DFT results

1. FGeKO3Sr (P-6m2): LAK enthalpy of formation -2.4 eV per atom
2. MoNb5Sn2 (P-4m2): r2SCAN+rVV10 (remark: doubtful: it includes the strain energy of another functional's geometry) enthalpy of formation -0.2 eV per atom
3. AlBNP (P3m1): PET-MAD-S 1.6 (machine-learned potential) enthalpy of formation -0.6 eV per atom
4. As4CaLaMn4 (P4/mmm): SevenNet-0 (machine-learned potential) enthalpy of formation -0.6 eV per atom
5. FePd3Pt4 (P4/mmm): GGA-PBEsol enthalpy of formation -0.1 eV per atom
6. Pb4ZnSeTe4 (I4/mmm): WC enthalpy of formation -0.3 eV per atom
7. Cr3NPt (P-4m2): mBEEF (remark: doubtful: it includes the strain energy of another functional's geometry) enthalpy of formation -0.4 eV per atom
8. Ag2AlTi (P4/mmm): RPA@PBEsol (remark: doubtful: it includes the strain energy of another functional's geometry) enthalpy of formation 0.0 eV per atom
9. Ni3Pt4RuSi4 (Pm): r²SCAN enthalpy of formation -0.6 eV per atom
10. Cs2AgAuS2 (P-6m2), P-6m2 order with 50% unlike pairs: r²SCAN (remark: doubtful: it includes the strain energy of another functional's geometry) enthalpy of formation -0.8 eV per atom
11. Pb2GeSiP4 (I-4): HSE (remark: doubtful: it includes the strain energy of another functional's geometry) enthalpy of formation 0.0 eV per atom
12. Al5As2Sb3 (R3m): r2SCAN+D3(BJ) (remark: doubtful: it includes the strain energy of another functional's geometry) enthalpy of formation -0.3 eV per atom
13. Li3S4Sb (I4/mmm): LAK (remark: doubtful: it includes the strain energy of another functional's geometry) enthalpy of formation -0.8 eV per atom
14. 1T-TaTe2 (P-3m1): r2SCAN+D3(BJ) enthalpy of formation -0.4 eV per atom
15. InMnVF6 (P-31c): MS-B86bl (remark: doubtful: it includes the strain energy of another functional's geometry) enthalpy of formation -2.4 eV per atom
16. HfNiRuTi (P4mm): GGA-PBEsol enthalpy of formation -0.5 eV per atom
17. BeCdHgSe3 (Cm): HSE enthalpy of formation -0.6 eV per atom
18. Br5FeLi2 (Cm): r²SCAN (remark: doubtful: it includes the strain energy of another functional's geometry) enthalpy of formation -1.3 eV per atom
19. GeHfO7Sr3 (I4mm): vdW-DF-cx (remark: doubtful: it includes the strain energy of another functional's geometry) enthalpy of formation -3.0 eV per atom
20. Ge2LaPdPt (I-4m2): r²SCAN enthalpy of formation -0.9 eV per atom
21. BaFLiSe (P4/nmm): GGA-PBEsol enthalpy of formation -2.5 eV per atom
22. Nb2IrGa3 (R-3m): GGA-PBEsol enthalpy of formation -0.4 eV per atom
23. HgSSnTe (P2/m): PET-OMAD-S (machine-learned potential) enthalpy of formation -0.2 eV per atom
24. SrMgHg2In2 (P-3m1): MS1 enthalpy of formation -0.4 eV per atom
25. ordered In0.6Al0.4P0.4Sb0.6 (R3m): r2SCAN+rVV10 (remark: doubtful: it includes the strain energy of another functional's geometry) enthalpy of formation -0.3 eV per atom
26. Pt5SSe4Te5 (P3m1): TM (remark: doubtful: it includes the strain energy of another functional's geometry) enthalpy of formation -0.3 eV per atom
27. Cu5Ni6Ru (Immm): r²SCAN (remark: doubtful) enthalpy of formation 0.1 eV per atom
28. ordered Ga0.5Al0.5Sb0.625As0.375 (P3m1): r²SCAN enthalpy of formation -0.3 eV per atom
29. CoCu2Sc3 (P4/mmm): r²SCAN (remark: doubtful: it includes the strain energy of another functional's geometry) enthalpy of formation -0.3 eV per atom
30. GeSSe (P63mc): HSE (remark: doubtful: it includes the strain energy of another functional's geometry) enthalpy of formation -0.1 eV per atom
31. Al2CuIr4Mn (P4/mmm): GAM enthalpy of formation -0.5 eV per atom
32. AgAu2InSn2 (P-4m2): SevenNet-0 (machine-learned potential) enthalpy of formation -0.2 eV per atom